rev-vdW-DF2 predicts that the Hf2IrSi2(100) surface in P4/mbm (6.2 Å film) has a DOS near EF (about ±0.2 eV) of 0.632 states/eV per atom.